formula & system & method & nearest-neighbor Se-O distance (charge state +6) [angstrom] & displacement of Se from the lattice site in charge state +6 [angstrom] & nearest-neighbor Se-O distance (charge state +4) [angstrom] & displacement of Se from the lattice site in charge state +4 [angstrom] & nearest-neighbor Se-O distance (charge state +2) [angstrom] & displacement of Se from the lattice site in charge state +2 [angstrom] \\
\hline
C-type dysprosium oxide & Se dopant on an O site & DFT-HSE06 & 1.69 & 2.41 & 1.76 & 2.01 & 1.84 & 1.35 \\